Compound & Space group & Case & Functional & Remark & Result \\
\hline
interstitial O at the asymmetric 70° grain boundary (10 -6 -4 1)/(8 -6 -2 -9) in hcp Ru & - & site ranked 130 of 137 from the most stable by a learned potential, 0.99 solute atoms per nm² & r2SCAN meta-GGA & not checked against measurements & impurity segregation energy from the most stable site in the ruthenium bulk (negative if the impurity is bound) -0.12 eV \\
CH₃CH₂CH₃_ads on molybdenum (110) & - & - & rev-vdW-DF2 & - & carbon–carbon bond length in the adsorbate 1.52 angstrom \\
the aqueous cleavage of the Si-O bond of Si(OH)2F-OSiH3 (a cluster model of SiO2) by OH⁻ & - & no further explicit waters, etchant at 1 mol/L, associative path & r2SCAN-D4/SMD//B3LYP-D4 & this method missed its lab check; with so few waters the separated reactants lie too high, so the etchant seems too reactive & Gibbs free energy of association of the separated reactants into the reactant complex at 25 °C -73.5 kJ mol⁻¹; G(TS1) − G(separated reactants) for Si–O bond formation with H transfer at 25 °C -18.4 kJ mol⁻¹; free energy of the adduct intermediate relative to the isolated reactants at 25 °C -85.3 kJ mol⁻¹; Gibbs free energy of TS2 (Si–O bond cleavage) relative to the separated reactants at 25 °C -46.1 kJ mol⁻¹; relative free energy of the product complex (PC) at 25 °C, with the sum of the isolated reactants set to zero -70.1 kJ mol⁻¹ \\
a-In–Ga–Zn–O with cation ratio In:Ga:Zn = 1:3:2 & - & O atom (bonded to 1 In, 1 Ga and 1 Zn; 3.08 Å from the defect) at an O vacancy holding two H (charge +2; as one H on metal and a hydroxyl; the missing O was bonded to 2 Ga and 1 Zn; nearest metals Ga at 1.9 Å, Ga at 2.0 Å, Zn at 2.9 Å, Ga at 3.3 Å and Ga at 3.3 Å) & LAK on r2SCAN geometries & such values missed their lab check; a learned potential made the glass & ¹⁷O C_Q 4.72 MHz \\
4H-SiC & P63mc & interstitial H next to interstitial H, 4H polytype, charge -1, spin 1/2, about C1 symmetry, nucleus: Si with 4 C at 1.89 to 1.90 Å and 1 H at 1.90 Å, 1.9 Å from the atom with the most spin & HSE06 hybrid DFT & this charge is never the stable one; the isotropic part lacks core polarization & eigenvalue of A(²⁹Si) closest to zero -41.1 MHz; middle principal silicon-29 HFC value by magnitude -43.5 MHz; ²⁹Si A-tensor eigenvalue of greatest magnitude -44.8 MHz \\
Si-N bond breaking by aqueous NH₄⁺/HF₂⁻ etchant in the Si nitride model cluster Si(NHSiH₃)₃-NH₂ & - & with 3 extra water molecules treated explicitly, 1 mol L⁻¹ preassembled etchant, via an associative pathway & PBE0-D3(BJ)/SMD//B3LYP-D4 & this method missed its lab check & Gibbs free energy of association of the separated reactants into the reactant complex at 25 °C -8.3 kJ mol⁻¹; activation free energy from the separated reactants to the first transition state (Si–F bond formation) at 25 °C 34.5 kJ mol⁻¹; free energy of the adduct intermediate relative to the isolated reactants at 25 °C -25.2 kJ mol⁻¹; Gibbs free energy of TS2 (Si–N bond cleavage) relative to the separated reactants at 25 °C -3.9 kJ mol⁻¹; relative free energy of the product complex (PC) at 25 °C, with the sum of the isolated reactants set to zero -36.7 kJ mol⁻¹ \\
unsupported 6-cation-layer (101) slab cleaved from ferroelectric o-ZrO₂ (Pca21) & - & polar axis: c, adsorbates: none & r2SCAN+rVV10 & this method missed its lab check; it may have no barrier to the lower form; only metastable & Δd_1,2/d_bulk (cation layers counted from the positive-polarization face) -24.5 %; Δd_2,3/d_bulk (cation layers counted from the positive-polarization face) 11.8 %; Δd_3,4/d_bulk (cation layers counted from the positive-polarization face) -3.8 %; Δd_4,5/d_bulk (cation layers counted from the positive-polarization face) 6.5 %; Δd_5,6/d_bulk (cation layers counted from the positive-polarization face) -11.8 % \\
nitrogen at the coincidence-lattice interface of copper (111) with the oxygen-terminated (0001) face of α-quartz SiO₂ & - & one impurity atom per 0.66 nm², near-coincidence match of 4:1 surface cells, in-plane rotation 0°, misfit accommodated by straining SiO₂ 2.8% and 2.8% & r2SCAN meta-GGA & not checked against measurements; an idealized interface, with no sites tried inside the SiO2; the conductor would break within itself first; the bare oxygen-rich face may have a lower form & surface segregation energy of an interstitial solute from bulk Cu onto the Cu fracture surface (< 0 when bound) -1.44 eV \\
bare Rh(111) slab & - & C atom (in C5H5; bonded to H and 2 C, and to Rh of the surface; one of 5 alike) of reacted MgCp2 (split into C5H5Mg (on Rh) and C5H5 (on Rh)), θ = 1.01 nm⁻² & r2SCAN ΔSCF on r2SCAN+rVV10 geometries & its lab check passed, but had no case like this; other products may be lower & C 1s BE (vs. E_F, one-point calibration to experiment) 284.08 eV \\
5-layer stack of WS2 in AbA CaC AbA BaB AcA stacking & - & site order: bottom to top, uppercase = anion & optB86b-vdW & not checked against measurements & ΔV (electrostatic potential averaged over atomic sites, layer 2 − layer 1, counted from the bottom) 64.0 mV; ΔV (electrostatic potential averaged over atomic sites, layer 3 − layer 2, counted from the bottom) -57.2 mV; ΔV (electrostatic potential averaged over atomic sites, layer 4 − layer 3, counted from the bottom) -0.7 mV; ΔV (electrostatic potential averaged over atomic sites, layer 5 − layer 4, counted from the bottom) -63.7 mV \\
aluminum & Fm3̄m & Bi substituting for Al at an intrinsic stacking fault (ISF) on (111), with respect to the same site in the bulk & PBEsol on rescaled r2SCAN geometries (VASP) & not checked against measurements & E_site at d = 1.2 Å from the fault center (hexagonal layer) -0.156 eV; site energy ΔE in a cubic (ABC) stacking environment, 3.5 Å from the central plane of the planar defect -0.028 eV \\
alpha-aluminum oxide & - & Cd_Al, total magnetic moment 1 μB for q = 0 and 0 μB for q = -1 & r2SCAN meta-GGA & such energies were too low in their lab check & vertical optical emission energy, conduction band to defect, charge 0 before capture 5.40 eV; vertical absorption energy for exciting an electron from the defect at charge -1 to the conduction band 6.90 eV; vertical transition energy for radiative hole capture, initial charge state -1 0.25 eV; Franck-Condon photoionization energy for hole release from charge 0 1.75 eV \\
a-In-Ga-O (cation ratio In:Ga = 3:1) & - & Ga atom (bonded to 4 O; 3.71 Å from the defect) at interstitial H (charge -1; as H on metal; nearest metals In at 1.8 Å, In at 1.9 Å, Ga at 2.8 Å, Ga at 3.0 Å and Ga at 3.7 Å) & LAK on r2SCAN geometries & such values missed their lab check; a learned potential made the glass; usually not the lowest form at this charge & NQCC C_Q for Ga-71 15.9 MHz \\
amorphous In-Ga-Zn oxide (In:Ga:Zn = 1:1:2) & - & In atom (bonded to 4 O at 2.04 to 2.13 Å), defect-free, quenched sample 1 & r2SCAN with semicore states & such values missed their lab check, which had only other elements; a learned potential made the glass & ¹¹⁵In NMR quadrupolar coupling parameter C_Q -301 MHz \\
bare (100)-oriented silicon surface with asymmetric dimers in a primitive (2×2) pattern & - & N atom (in C6H16NSi; bonded to 2 C and Si, and to Si of the surface) of reacted SiH3(NiPr2) (split into C6H16NSi (on Si) and H (on Si)), θ = 0.85 nm⁻² & HSE06 ΔSCF on r2SCAN+rVV10 geometries & not checked against measurements; other products may be lower & N 1s core-level shift (CLS) referenced to N coordinated by 2 C and Si in gas-phase SiH₃(NiPr₂) 1.45 eV \\
iridium & Fm3̄m & Heᵢ diffusion, rate-limiting transition state for 3D diffusion, He adjacent to 2 Ir & r2SCAN meta-GGA & - & He Bader charge -0.08 e; V_Bader(He) 2.8 Å³ \\
solid Al(C7H9N)Cl3 (C7H9N has SMILES Cc1cncc(C)c1) & - & hypothetical molecular crystal isostructural with its gallium counterpart, space group P1̄, 2 formula units per primitive cell & rev-vdW-DF2 & - & Al-Cl bond length (avg.) 2.141 angstrom; Al-N bond length (avg.) 1.938 angstrom; min. intermol. Cl-H dist. 2.81 angstrom; min. intermol. Cl-C dist. 3.42 angstrom; min. intermol. C-H dist. 2.85 angstrom; min. intermol. Cl-Al dist. 4.17 angstrom \\
Ge–Ge bond scission by aqueous OH⁻ in Ge(SiH₃)₂(OH)-GeH₃ (SiGe cluster model) & - & plus 3 explicit H2O, etchant conc. 1 M, proceeding associatively & ωB97M-V/SMD//B3LYP-D4 & this method missed its lab check & relative free energy of the product complex (PC) at 25 °C, with the sum of the isolated reactants set to zero 20.0 kJ mol⁻¹ \\
amorphous SiO₂ slab carrying 4.1 F atoms per nm² of surface & - & etch step (*O)SiF3 + COF2(g) → *OCOF + SiF4(g) (COF2 breaking the last Si-O back bond; once the site has reacted with 1 HF), initial d(Si-F) = 1.56, 1.57, 1.57 Å and d(Si-O) = 1.61 Å at the reacting Si, 1.61 Å bond broken, cell area 1.45 nm² & RPBE//r2SCAN+rVV10 & not checked against measurements; one patch of a glass that a learned potential made; one site of one small amorphous model; the surface is metastable, as it has a lower form & adsorption energy ΔE_ads of the unreacted species (more negative = more strongly bound) 0.13 eV; ΣE(isolated products) − ΣE(isolated reactants) -0.50 eV; reaction energy E_rxn (separated reactants to separated products, best of the sites sampled) -0.36 eV; energy change on forming the adsorbed products from the separated reactants -0.32 eV; E_des of the gaseous product -0.17 eV \\
the gas-phase dissociative electron attachment e⁻ + GaF2Br → GaF2⁻ + Br & - & - & CCSD(T)//ωB97X-D3(BJ) & not checked against measurements & thermochemical threshold at 0 K 0.70 eV \\
amorphous InGaZnO₄ (a-InGaZnO₄) & - & In atom (bonded to 6 O; to 7 O without the defect; 3.65 Å from the defect) at interstitial H (charge -1; as a hydroxyl; nearest metals Zn at 2.3 Å, Ga at 2.4 Å, Zn at 2.6 Å, Ga at 2.7 Å and Zn at 2.7 Å) & LAK on r2SCAN geometries & such values missed their lab check, which had only other elements; a learned potential made the glass; the structure isn't a minimum in HSE06; it may ionize in a larger cell; metals trap two of the electrons, and in HSE06 such forms are almost never as stable as charge +1; includes a lasting rearrangement of the glass & ¹¹⁵In NMR quadrupolar coupling parameter C_Q 250 MHz \\
a-In–Ga–Zn–O with cation ratio In:Ga:Zn = 10:1:1 & - & O atom (bonded to 3 In and 1 Zn at 1.93 to 2.32 Å), sample 1, generated by quenching, no defect introduced & HSE06 on r2SCAN geometries & such values missed their lab check; a learned potential made the glass & ¹⁷O C_Q -2.74 MHz \\
gas-phase dissociative electron attachment e⁻ + NMe2Pr → (CH3)2NCHCH2CH3⁻ + H & - & parent molecule: N,N-dimethylpropylamine & PBE0-D3(BJ)//ωB97X-D3(BJ) & not checked against measurements & thermochemical threshold at 0 K 4.10 eV \\
bare Cu2O(111) & - & ordered monolayer of the alcohol C10H5F17O (R-OH → RO* + H*, R = 1H,1H,2H,2H-perfluorodecyl, H* on a surface anion), 2.15 molecules per nm², 2 per cell & BEEF-vdW on rev-vdW-DF2 geometries & not checked against measurements; a non-stoichiometric surface may be more stable; protons moved, so the layer isn't quite the equation's product; includes a rearrangement of the surface & per-molecule reaction energy ΔE_r (from the uncoated surface and gaseous reactant, ΔE_r < 0 favorable) -1.63 eV \\
the (101)[010] symmetric tilt grain boundary in β-Sn & - & - & r2SCAN meta-GGA & r2SCAN puts another bulk phase lower & minimum Sn-Sn distance 2.93 angstrom \\
Si₂H₆* dissociation into SiH₃SiH₂* and H* on the Si-terminated (112) surface of tetragonal MoSi₂ with 19.4 preadsorbed Mo atoms per nm² & - & slab cell with a surface area of 1.24 nm² & harmonic transition-state theory on RPBE//rev-vdW-DF2 & the surface itself rearranges; the layer rearranges into a lower form than its reference; an adsorbed state may be short-lived; it may split as it lands; only an estimate, as no saddle converged & log10 k_f(200 °C) in s⁻¹ 12.9; log10 k_f(300 °C) in s⁻¹ 13.0; log10 k_f(400 °C) in s⁻¹ 13.0 \\
gas-phase dissociation Ru(Me-amd)2(CO)2⁺ → Ru(Me-amd)2(CO) + CO⁺ & - & Me-amd: N,N'-dimethylacetamidinato & ωB97M-V//ωB97X-D3(BJ) & not checked against measurements & fragmentation energy at 0 K 9.12 eV \\
gaseous WOCl4(OH2) & - & name: aquatetrachlorooxotungsten & ωB97M-V//ωB97X-D3(BJ) & - & W-centred 5d character of the orbital holding the additional electron in the structurally relaxed anion 68 %; Cl-centred 3p character of the orbital holding the additional electron in the structurally relaxed anion 29 %; RMS radius of the excess-electron orbital in the relaxed anion 1.7 angstrom \\
amorphous In-Ga-Zn oxide (In:Ga:Zn = 3:1:2) & - & Ga atom (with a share of the trapped electrons; neighbours O at 1.82, 1.94 and 1.96 Å; nearest metal Zn at 2.42 Å; 1.76 Å from the defect) at an O vacancy (charge 0; the missing O was bonded to 1 In, 1 Ga and 2 Zn; nearest metals Ga at 1.8 Å, Zn at 1.9 Å, Zn at 2.4 Å, In at 2.5 Å and In at 3.4 Å) & LAK ΔSCF on r2SCAN geometries & not checked against measurements; a learned potential made the glass & E_B(Ga 2p) − ⟨E_B(Ga 2p, defect-free film)⟩ -0.58 eV \\
monoclinic P21/c HfO₂ doped with 6.25% Ti on the cation sites & - & coherent with the (111) plane of the polar phase at -2% biaxial strain, in its own most stable orientation, one SQS supercell (Hf₃₀Ti₂O₆₄) & DFT-LDA & not checked against measurements; the monoclinic phase is strongly distorted & minimum pseudocubic lattice parameter 4.963 angstrom; intermediate edge length of the pseudocubic cell 5.082 angstrom; largest pseudocubic lattice parameter 5.281 angstrom \\
isolated neutral Ni–Hg diatomic system & - & ΔE = E_pair − ΣE_atom, lowest electronic state identified & scalar-relativistic ωB97M-V & not checked against measurements & interaction potential at an internuclear distance of 1.4 Å 31.22 eV; interaction potential at an internuclear distance of 1.5 Å 20.13 eV; interaction potential at an internuclear distance of 1.6 Å 12.92 eV; interaction potential at an internuclear distance of 1.8 Å 5.204 eV; interaction potential at an internuclear distance of 2 Å 1.712 eV; interaction potential at an internuclear distance of 2.2 Å 0.295 eV \\
vanadium disilicide & P6₂22 & unsupported 0.35-nm-thick nanosheet with (101̄0) faces, made, 5-layer slab, Si-terminated on both sides, outermost Si–Si interlayer spacing 0.64 Å before relaxation & RPBE on rescaled r2SCAN geometries & functionals differ widely on its moments & largest local magnetic moment on any atom 0.78 μB; minimum local magnetic moment (negative if antiparallel to the largest) -0.01 μB; signed sum of atomic magnetic moments in the 8-atom cell 1.50 μB \\